Simulation summary

Compound, Case, Functional, Remark, Result
the aqueous cleavage of the Ti-O bond of Ti(OH)3-OTi(OH)3 (a cluster model of TiO2) by HF2⁻, "3 further explicit waters, etchant at 1 mol/L, a path on which the metal first binds the new group", PBE0-D3(BJ)/SMD//B3LYP-D4, "this method missed its lab check; the metal has fewer neighbors than in many solids, so may react far more easily than its film; the metal may hold too few waters; ωB97M-V's barriers on metals are below measured ones; forms with a further bridge, which can be much lower, were left out", "Gibbs energy barrier at 25 °C (largest rise from the reactants or any minimum reached first) 43.8 kJ/mol; log10 of the Eyring rate per bond in s⁻¹ (25 °C, 1 mol/L of etchant) 5.1"
the aqueous cleavage of the Si-O bond of SiF3-OSi(OH)3 (a cluster model of SiO2) by water (helped by F⁻), "3 further explicit waters, etchant at 1 mol/L, an alternative to the lowest path found, associative path", ωB97M-V/C-PCM//B3LYP-D4, this method missed its lab check, Gibbs energy barrier at 25 °C (largest rise from the reactants or any minimum reached first) 69.0 kJ/mol
the aqueous cleavage of the Si-Si bond of Si(SiH3)2(OH)-SiH3 (a cluster model of silicon) by F⁻, "3 further explicit waters, etchant at 1 mol/L, an alternative to the lowest path found, associative path", ωB97M-V/C-PCM//B3LYP-D4, "this method missed its lab check; rough, as a constrained structure stands in for a saddle", Gibbs energy barrier at 25 °C (largest rise from the reactants or any minimum reached first) 65.8 kJ/mol
aqueous cleavage of the Si-O bond of Si(OSi(OH)3)2(OH)-OSi(OH)3 (a cluster model of SiO2) by HF, "associative attack at 1 molar etchant, with 3 more water molecules included explicitly", PBE0-D3(BJ)/SMD//B3LYP-D4, this method missed its lab check, "Gibbs energy barrier at 25 °C (largest rise from the reactants or any minimum reached first) 60.9 kJ/mol; log10 of the Eyring rate per bond in s⁻¹ (25 °C, 1 mol/L of etchant) 2.1"